Hf$_2$ZrSe$_6$ (P$\bar{3}$1m), 2D sheet, 2 layers thick | LDA | EA 5.4 eV
InAlO3 (C2/m), (100) surface, 6.3 Å film | GGA-PBEsol | EA 4.2 eV
Cd2SSe (P3m1), (11-20) surface, 4.3 Å film | PBE+D3(BJ) | EA 3.7 eV
CdZnO$_2$ (P3m1), (11$\bar{2}$0) slab, d$_{slab}$ = 10.1 Å | r²SCAN | EA 4.8 eV
SnPb$_3$Se$_4$, 2D sheet | GGA-PBE (remark: doubtful) | EA 3.2 eV
Sr$_3$P$_4$ (Fdd2), (010) slab, d$_{slab}$ = 4.3 Å | optB88-vdW | EA 2.1 eV
SiGe (R-3m), (11-20) surface, 5.9 Å film, hydrogen-capped | HSE06@PBE | EA 3.0 eV
α-GeTe (R3m), (11-20) surface, 16.6 Å film | LDA | EA 4.3 eV; vs expt.: GeTe (R3m): electron affinity 4.2 eV (2e+20 carriers per cm³, from Al-Al2O3-GeTe junction, tunnelling)
AlGaCl6 (C2), sheet, 2 layers | PBE+D4 | EA 4.2 eV
Sn$_3$GeO$_4$ (I4mm), 2D sheet, 2 layers thick | LDA | EA 3.6 eV
AlBAsSb (R3m), (11$\bar{2}$0) slab, d$_{slab}$ = 7.8 Å | r2SCAN+D3(BJ) | EA 4.4 eV
HfZrO$_4$ (HZO) (P2$_1$), (100) slab, d$_{slab}$ = 5.0 Å | GGA-PBE | EA 4.0 eV
α-calcium hydride, (010) slab, d$_{slab}$ = 3.6 Å | GGA-PBEsol | EA 2.0 eV
SnGe (R$\bar{3}$m), (11$\bar{2}$0) slab, film thickness: 8.5 Å, termination: H | GGA-PBE | EA 3.7 eV
HgZnBiBr (P3m1), (11$\bar{2}$0) slab, d$_{slab}$ = 4.7 Å | GGA-PBEsol | EA 3.7 eV
YVO$_4$ (yttrium orthovanadate) (I4$_1$/amd), (100) slab, d$_{slab}$ = 3.6 Å | optB86b-vdW | EA 3.8 eV